With GAM, we obtain for Bi substituting for Sn in CuAlSnSe4 in I-4 (1 in 5) a net magnetic moment of the simulation cell (spin only) of 0.928 μ_B and a largest local spin magnetic moment μ_spin of 0.090 μ_B.
With vdW-DF3-opt1, we obtain for hexagonal As1 Ge1 La2 Ni2 in P-6m2 a DOS within ~0.4 eV of EF of 0.711 states/eV per atom.
With r2SCAN+SOC, we obtain for a neutral boron monovacancy in tetragonal B1 Ir6 Ti2 in P4/mmm (36-atom supercell, referenced to the pure elements) (remark: doubtful: it includes the strain energy of another functional's geometry) a defect formation enthalpy ΔHf of -1.28 eV.
With r2SCAN, we obtain for gold substituting for tin in orthorhombic Al4 O7 Sn1 in Pmn2₁ (on 1 of 4 sublattice sites) a net magnetic moment of the simulation cell (spin only) of 1 μ_B and a largest local spin magnetic moment μ_spin of 0.425 μ_B.
With r2SCAN, we obtain for hexagonal Ga3 Mg3 Pd2 Pt1 in P-62m (remark: doubtful) a DOS within ~0.2 eV of EF of 0.271 states/eV per atom.
Calculations on a film with its surfaces parallel to the (11-20) planes of Hg1 S2 Zn1 (slab thickness of about 8 Å, indexed in the ordered cell, S atoms nearest the surface replaced with Te) with HSE06 yield a valence band maximum below the vacuum level of 5.99 eV.
With r2SCAN, we obtain for a wurtzite-derived Mg₂SbN₃(110) slab in Cmc2₁ (5.1 Å thick) a specific surface energy of 1.78 J m-2.
With MACE-MPA-0 (machine-learned potential), we obtain for a tetragonal Co2 Cu5(101) slab in I4/mmm (10.0 Å thick) a specific surface energy of 1.76 J m-2.
Calculations on a neutral carbon monovacancy in rhombohedral C1 S1 V2 in R-3m (28-atom supercell) with HSE06 yield a DOS within ~0.4 eV of EF of 0.354 states/eV per atom.
With PET-OMat-S (machine-learned potential), we obtain for rhombohedral Au1 Mg4 Pd1 Pt2 in R-3m (remark: without LO-TO splitting) a highest phonon wavenumber at q = 0 (without LO–TO splitting) of 288 1/cm.
With PBEsol, we obtain for monoclinic Ba1 La2 O6 Sn1 in P2₁/c a CBM effective mass of 0.48 m0.
Calculations on a neutral lanthanum antisite on the strontium site in cubic Fe4 La1 O12 Sr3 in Im-3m (40-atom supercell, referenced to the pure elements) with PBEsol yield a defect formation enthalpy ΔHf of -2.08 eV.
With SG4, we obtain for a hexagonal Bi1 Ca1(10-10) slab in P6₃/mmc (4.2 Å thick) (remark: doubtful: it includes the strain energy of another functional's geometry) a specific surface energy of 0.55 J m-2.
With r2SCAN, we obtain for a trigonal N4 Nb3 V1(11-20) slab in P3m1 (7.8 Å thick) a mean NN distance of 1.952 angstrom, a geometric slab thickness excluding atomic radii of 7.020 angstrom and a shortest interatomic contact of 1.825 angstrom.
Calculations on Hg8N4ICl3 in P-3m1 with PET-OMat-S (machine-learned potential) (remark: doubtful: the cell and its end members may not have kept one structure) yield a mixing enthalpy with respect to P63/mmc Hg₂NCl and P63/mmc Hg₂NI of 4.566 meV atom⁻¹.
Calculations on hafnium substituting for scandium in monoclinic Li2 Sc1 Se4 Y1 in P2/m (on 1 of 4 sublattice sites) with HSE06 yield a calculated widest band gap in the vicinity of the Fermi level of 2.015 eV and a calculated highest occupied to lowest unoccupied eigenvalue gap of 0.000 eV.